Simulation summary

crystal, system, functional, remark, lowest-energy charge state when the Fermi level lies at the valence band edge of bixbyite In2O3 [e], stable charge state with the Fermi level at the conduction band minimum of bixbyite In2O3 [e]
O vacancy with 2 N in place of 2 O beside it near the interface of amorphous Al2O3 on bixbyite In2O3(001), "a-Al2O3 side of interface 1, d = 0.1 Å", TASK, one site in one model; shallow levels aren't counted; includes a wider rearrangement of the stack, 3, 0.00